Calculations on ordered ZnS0.25Se0.75 [P-6m2, #187] with SCAN yield a mean atomic volume of 22.7 Å³ per atom.

Calculations on C14 Laves phase NbFe2 [P6_3/mmc, #194] ((0001) biaxial strain, ε = -1.5%) with SevenNet-0 (machine-learned potential) yield a mean atomic volume of 12.8 Å³ per atom.

Calculations on In3GaTe4 [I422] with LDA yield a wavenumber of the lowest-lying optical phonon at the Brillouin zone centre (negative if imaginary) of -44.70 cm^-1.

Calculations on VWN2 [R-3m, #166] (constrained to the TiWN2 lattice) with WC yield a density of electronic states g(E) within roughly 0.2 eV on either side of the Fermi level of 0.825 states/eV per atom, an average electron speed at the Fermi level of 4.381 10⁵ m/s and a maximum site-projected spin moment of 0.000 Bohr magnetons.

Calculations on Lu2ScAlO6 [R-3, #148] (under +2.25% shear between [1-100] and [0001]) with PBEsol yield a calculated Eg of 4.15 eV.

Calculations on NbCuCoAg [Pmmm] with PBEsol yield an enthalpy of formation of 0.21 eV/atom.

With MACE-MPA-0 (machine-learned potential), we obtain for InGaN2 [P3m1] (+2.4% biaxial strain in the (0001) plane) a mean atomic volume of 14.4 Å³ per atom.

Calculations on Hf3V2N5 [Immm, #71] with PET-OMat-S (machine-learned potential) (remark: without LO-TO splitting) yield a highest-frequency Γ mode without LO–TO splitting of 567 cm^-1.

With r²SCAN, we obtain for yttrium tantalate [P-4m2, #115] (remark: doubtful) an average electron effective mass of 0.74 m_0.

With PBE, we obtain for TaSi4C5 [R3m] an enthalpy of formation of -0.11 eV/atom.

With PET-OMat-S+D3(BJ) (machine-learned potential), we obtain for ordered In0.25Ga0.75Sb [P-4m2, #115] a bulk elastic modulus of 48 GPa.

With WC, we obtain for TaMoN2 [P-3m1, #164] a density of electronic states g(E) within roughly 0.2 eV on either side of the Fermi level of 0.388 states/eV per atom.

With LDA (VWN), we obtain for NbW2Mo3C6 [P3m1, #156] a calculated Eg of 0.00 eV.

With PBE, we obtain for W3MoS3Se5 [P3m1, #156] (uniaxial strain ∥ [11-20]: -1%) a calculated Eg of 0.36 eV.

With r2SCAN+rVV10, we obtain for TiPtSi [Pnma, #62] ((010) biaxial strain, ε = +2%) (remark: without LO-TO splitting) a highest-frequency Γ mode without LO–TO splitting of 437 cm^-1.

With GW (G0W0 from PBE), we obtain for Ag2InScO4 [P-3m1, #164] ((0001) biaxial strain, ε = +2%) a calculated minimum direct energy gap of 2.689 eV.

With vdW-DF-cx, we obtain for Na4CuPdF8 [P-1, #2] (under biaxial strain of +1.6% in the (100) plane, other dimensions fixed) a net magnetic moment μ of 0.07 μB/atom.

Calculations on Ba2ScSbO6 [P4/mmm, #123] (P4/mmm ordered phase, 67% dissimilar pairs) with PBE yield a ΔE relative to the Fm-3m configuration of 34.87 meV atom⁻¹.

Calculations on Pb2TeS [R-3m] (+3% biaxial strain in the (0001) plane, other dimensions held) with PBE yield a wavenumber of the lowest-lying optical phonon at the Brillouin zone centre (negative if imaginary) of -56.83 cm^-1.

With PBE+U, we obtain for Eu3BiSb5 [P2_1/m, #11] a mean atomic volume of 31.1 Å³ per atom.

Calculations on zinc arsenide [Pn-3m, #224] (P = 6 GPa) with PBEsol (remark: doubtful) yield a density of electronic states g(E) within roughly 0.2 eV on either side of the Fermi level of 0.151 states/eV per atom.

With PBEsol, we obtain for γ-Zn3P2O8 (uniaxial strain ∥ [010]: +1%) an average electron effective mass of 0.43 m_0.

With LDA, we obtain for Pb4SSeTe2 [R3m, #160] (under biaxial strain of +3% in the (0001) plane, other dimensions fixed) an average electron effective mass of 0.12 m_0.

Calculations on CoCu [Pmm2, #25] (under biaxial strain of +1.5% in the (001) plane, other dimensions fixed) with PBEsol yield an avg. NN distance rNN of 2.453 Å, a smallest first-neighbour distance of copper of 2.431 Å and a first-shell Cu bond distance (max.) of 2.562 Å.